DFT results

At the r2SCAN level, N_O near the SiO2/GaN polar-face interfaces (2.0 Å into the amorphous SiO2 from interface 2, the N face, (000-1), of GaN against SiO2, at a site bonded to 1 Ga + 1 Si, Fermi level at the VBM of GaN, against N2 molecules and O2 molecules) (remark: one site in one model; not checked against measurements) shows a formation energy (charge +2) of 4.07 eV, a formation energy (charge +1) of 4.23 eV, a formation energy (charge 0) of 4.96 eV and a formation energy (charge -1) of 6.47 eV.
At the r2SCAN+rVV10//rev-vdW-DF2 level, SiH2I adsorbed on Si-terminated NiSi2(111) precovered with 7.8 Cl per nm² (1.15 nm² cell) (remark: the same calculation in rev-vdW-DF2 missed its lab check on clean surfaces; the surface itself rearranges) shows a formation energy (against SiH4(g), HI(g) and H2(g)) of 0.14 eV and a change in adsorption energy from the clean surface (positive if weaker) of 1.83 eV.
At the HISS level, V_As near the Al2O3/As-terminated In0.5Ga0.5As(001) interface (3.8 Å into the In0.5Ga0.5As from interface 1, the upper As-terminated (001) face of In0.5Ga0.5As against Al2O3, at a site bonded to 2 Ga + 2 In, Fermi level at the VBM of In0.5Ga0.5As, against grey As) (remark: one site in one model; includes a wider rearrangement of the stack; not converged with the cell's size; not checked against measurements) shows a formation energy (charge -1) of 3.63 eV and a formation energy (charge -2) of 4.62 eV.
According to r2SCAN, C in place of Si close to the boundary between the SiO2 film and the 4H-SiC(11-20) substrate (4.8 Å into the amorphous SiO2 from interface 2, at a site bonded to 4 O, Fermi level at the VBM of 4H-SiC, against graphite and Si) (remark: one site in one model; not checked against measurements) has a formation energy (charge 0) of 6.44 eV.
According to HISS, interstitial F in amorphous Ga-Zn oxide (Ga:Zn = 1:1) (at a site where it rests at charge -1 as a fluoride ion, with F bonded to Zn at 2.01 Å, Zn at 2.03 Å, Zn at 2.43 Å, Fermi level at the conduction band minimum, against ½F2) (remark: a learned potential made the glass; not checked against measurements; one site in one model; includes a lasting rearrangement of the glass) has a formation energy (charge -1) of -4.96 eV.
At the r2SCAN level, interstitial Si near the interface of HfO2/SiO2 on Si(001) (0.4 Å into the amorphous SiO2 from interface 2, the first interface of SiO2 with HfO2, bonded to 3 O + 1 Si at charge +2, bonded to 3 O + 1 Si at charge 0, Fermi level at the VBM of Si, against Si) (remark: one site in one model; includes a wider rearrangement of the stack; not converged with the cell's size; not checked against measurements) shows a formation energy (charge +2) of 0.25 eV.
According to optB88-vdW//rev-vdW-DF2, Al(CH3CH(CH2)CH3)3Cl adsorbed on Al-terminated D023-ZrAl3(110) (remark: the same calculation in rev-vdW-DF2 missed its lab check) has a formation energy (against Al(s), CH4(g), HCl(g) and H2(g)) of 4.42 eV.
According to HSE06+D3(BJ), an O vacancy near the interface of amorphous Al2O3 on single-layer WSe2 (in a-Al2O3, 5.5 Å from interface 2, site bonded to 3 Al, E_F at the monolayer WSe2 VBM, referenced to molecular O2) (remark: one site in one model; includes a wider rearrangement of the stack; an unsure charge correction; a lower structure may be missing; not checked against measurements) has a formation energy (charge +2) of 3.30 eV.
At the r2SCAN+rVV10//rev-vdW-DF2 level, CHCHCHCHCCH adsorbed on Ir(100) (remark: the same calculation in rev-vdW-DF2 missed its lab check) shows a formation energy (against CH4(g) and H2(g)) of 4.30 eV.
According to optB88-vdW//rev-vdW-DF2, Ni(CH3N(CH2)CH2CH2N(CH3)CH3) adsorbed at the (100) face of NiAl with Al termination (remark: the same calculation in rev-vdW-DF2 missed its lab check) has a formation energy (against Ni(s), CH4(g), NH3(g) and H2(g)) of 3.13 eV.
At the HSE06 level, V_O in amorphous In-Ta-O (In:Ta = 5:1 at. ratio) (mean of 3 O sites, each with 2 In + 1 Ta nearest neighbours, E_F = CBM, against ½O2) (remark: a learned potential made the glass; not checked against measurements; single trapped electrons weren't searched, and may be lower in hybrids) shows a formation energy (charge +2) of 2.57 eV.
At the optB88-vdW//rev-vdW-DF2 level, Hf(HBr)(NH2)Br2 adsorbed on HfN(100) exposing both Hf and N atoms (remark: the same calculation in rev-vdW-DF2 missed its lab check; a structure isn't fully relaxed; a bond is so stretched that an adsorbate may be little more than its pieces; some starts fell apart, so it may be short-lived) shows a formation energy (against Hf(s), HBr(g), NH3(g) and H2(g)) of -7.22 eV.
According to HSE06, V_In near the HfO2/In-terminated InAs(001) interface (1.0 Å into the InAs from interface 2, the lower cation-terminated (001) face of InAs against HfO2, at a site bonded to 2 As + 2 O, Fermi level at the VBM of InAs, against tetragonal In) (remark: one site in one model; the defect moves or rebonds away from this site; a hybrid's energy for a metal is a doubtful reference; not checked against measurements) has a formation energy (charge +3) of 0.47 eV, a formation energy (charge +2) of 1.02 eV, a formation energy (charge +1) of 1.03 eV, a formation energy (charge 0) of 2.01 eV and a formation energy (charge -1) of 2.70 eV.
At the r2SCAN level, near-interface O vacancy in Al2O3/Al0.25Ga0.75N(0001) (Al2O3/Al0.25Ga0.75N interface #1 (Ga-polar, (0001)), 3.1 Å on the amorphous Al2O3 side, bonded to 3 Al, E_F at the valence-band top of Al0.25Ga0.75N, O2 molecules as reference) (remark: one site in one model; not checked against measurements) shows a formation energy (charge +1) of 4.60 eV and a formation energy (charge 0) of 6.73 eV.
According to RPBE//rev-vdW-DF2, SiH3 on the Co/Si-terminated (100) surface of CoSi at an initial CO coverage of 3.4 nm⁻² (supercell area of 1.17 nm²) (remark: the same calculation in rev-vdW-DF2 missed its lab check on clean surfaces) has a formation energy (against SiH4(g) and H2(g)) of -0.71 eV and a change in adsorption energy from the clean surface (positive if weaker) of -0.05 eV.
According to HSE06, O interstitial near the amorphous Al2O3/amorphous InGaZn4O7 interface (4.4 Å into the amorphous Al2O3 from interface 1, bonded to 3 Al at charge +2, bonded to 4 Al at charge -2, Fermi level at the VBM of amorphous InGaZn4O7, against O2 molecules) (remark: one site in one model; not checked against measurements) has a formation energy (charge -1) of 3.17 eV and a formation energy (charge -2) of 3.99 eV.
According to optB88-vdW//rev-vdW-DF2, SiH2I on nickel-terminated δ-Ni2Si(100) (axes b < a < c) with a pre-existing chlorine coverage of 5.7 atoms per nm² (supercell area of 1.05 nm²) (remark: the same calculation in rev-vdW-DF2 missed its lab check on clean surfaces) has a formation energy (against SiH4(g), HI(g) and H2(g)) of -2.43 eV.
At the HISS level, interstitial O near the interface of SiO2 on Si(110) (1.2 Å into the Si from interface 2, bonded to 2 Si at charge 0, bonded to 2 Si at charge -2, Fermi level at the VBM of Si, against O2 molecules) (remark: one site in one model; its rebonding leaves an atom further out short of a bond; a charge may be bound only by the small cell; not checked against measurements) shows a formation energy (charge -1) of 0.48 eV.
At the RPBE//rev-vdW-DF2 level, CHOH on Mo(321) with 1.2 preadsorbed C6H6 per nm² (supercell area of 1.67 nm²) (remark: the same calculation in rev-vdW-DF2 missed its lab check on clean surfaces) shows a formation energy (against CH4(g), H2O(g) and H2(g)) of 1.62 eV.
At the r2SCAN+rVV10//rev-vdW-DF2 level, Al(acac)(CH3) adsorbed on Al/Ru-terminated RuAl(110) (acac: acetylacetonate) (remark: the same calculation in rev-vdW-DF2 missed its lab check; the slab's lower magnetic state isn't used) shows a formation energy (against Al(s), CH4(g), H2O(g) and H2(g)) of 2.22 eV.
At the r2SCAN+rVV10//rev-vdW-DF2 level, Al(CH3)2 on the Al/Ir-terminated (110) surface of IrAl at an initial PF3 coverage of 2.9 nm⁻² (supercell area of 1.02 nm²) (remark: the same calculation in rev-vdW-DF2 missed its lab check on clean surfaces; a bond is so stretched that an adsorbate may be little more than its pieces) shows a formation energy (against Al(s), CH4(g) and H2(g)) of -0.57 eV and a change in adsorption energy from the clean surface (positive if weaker) of 0.07 eV.
At the HSE06 level, a Ge vacancy near the relaxed Si0.25Ge0.75(001)/SiO2 interface (4.7 Å into the Si0.25Ge0.75 from interface 2, site bonded to 3 Ge + 1 Si, E_F at the Si0.25Ge0.75 VBM, vs. Ge) (remark: one site in one model; includes a wider rearrangement of the stack; not converged with the cell's size; not checked against measurements) shows a formation energy (charge -1) of 3.44 eV, a formation energy (charge -3) of 4.91 eV and a formation energy (charge -4) of 6.09 eV.
At the optB88-vdW//rev-vdW-DF2 level, atomic Ru adsorbed on Ru(10-15) precovered with 13.3 O per nm² (1.35 nm² cell) (remark: the same calculation in rev-vdW-DF2 missed its lab check on clean surfaces; the layer rearranges into a higher form than its reference, and a lower one may exist; the search may have missed a lower arrangement of the layer) shows a formation energy (against Ru(s)) of 0.67 eV and a change in adsorption energy from the clean surface (positive if weaker) of 0.28 eV.
At the HSE06 level, the Ga vacancy near the interface between Al2O3 and Ga-terminated GaAs(001) (3.2 Å into the GaAs from interface 1, the upper cation-terminated (001) face of GaAs against Al2O3, at a site bonded to 4 As, Fermi level at the VBM of GaAs, against α-Ga) (remark: one site in one model; includes a wider rearrangement of the stack; not converged with the cell's size; a hybrid's energy for a metal is a doubtful reference; not checked against measurements) shows a formation energy (charge 0) of 2.53 eV.
According to optB88-vdW//rev-vdW-DF2, Cu(CF3C(O)CC(CF3)O)(vtms) adsorbed on Al/Cu-terminated η2-CuAl(001) (axes b < c < a) (vtms: vinyltrimethylsilane, SiC5H12) (remark: the same calculation in rev-vdW-DF2 missed its lab check) has a formation energy (against Cu(s), CH4(g), SiH4(g), H2O(g), HF(g) and H2(g)) of 9.81 eV.
According to r2SCAN+rVV10//rev-vdW-DF2, the adsorbed Ta(CH3O)5(NH2) species on the N-terminated (10-11) facet of ε-phase TaN (remark: the same calculation in rev-vdW-DF2 missed its lab check; some starts fell apart, so it may be short-lived) has a formation energy (against Ta(s), CH4(g), H2O(g), NH3(g) and H2(g)) of -2.81 eV.
At the optB88-vdW//rev-vdW-DF2 level, CCHCCCHCHCC on the (100) surface of rhodium (remark: the same calculation in rev-vdW-DF2 missed its lab check) shows a formation energy (against CH4(g) and H2(g)) of 8.43 eV.
According to HSE06, V_O near the interfaces of a Hf0.5Zr0.5O2/SiO2 bilayer on Si(001) (0.1 Å into the amorphous SiO2 from interface 2, the first interface of SiO2 with Hf0.5Zr0.5O2, at a site bonded to 1 Hf + 1 Si + 1 Zr, Fermi level at the VBM of Si, against O2 molecules) (remark: one site in one model; not converged with the cell's size; not checked against measurements) has a formation energy (charge +2) of 4.20 eV.
According to HISS, O vacancy in the vicinity of the a-Al2O3/a-ZrO2 interface (0.0 Å from interface 1 in a-Al2O3, coordinated by 2 Al and 1 Zr, E_F at the a-ZrO2 VBM, chemical potential referenced to O2 molecules) (remark: one site in one model; not checked against measurements) has a formation energy (charge 0) of 6.65 eV.
According to HSE06, hydrogen interstitial in low-density a-InGaZnO4 with a density of 5.53 g cm⁻³ (4-site average, 2 In and 1 Zn neighboring the hydroxyl O, E_F = E_C, ½H2 reference) (remark: a learned potential made the glass; not checked against measurements) has a formation energy (charge +1) of -0.60 eV.
According to optB88-vdW//rev-vdW-DF2, the SiClI2 adsorbate on the Si termination of HfSi(210) (axis convention b < c < a) (remark: the same calculation in rev-vdW-DF2 missed its lab check; some starts fell apart, so it may be short-lived) has a formation energy (against HCl(g), SiH4(g), HI(g) and H2(g)) of -4.70 eV.
At the r2SCAN+rVV10//rev-vdW-DF2 level, atomic Ta adsorbed on Al-terminated Al3Ta(110) precovered with 6.5 Al per nm² (1.4 nm² cell) (remark: the same calculation in rev-vdW-DF2 missed its lab check on clean surfaces; an adsorbed state may be short-lived) shows a formation energy (against Ta(s)) of 1.69 eV and a change in adsorption energy from the clean surface (positive if weaker) of -0.72 eV.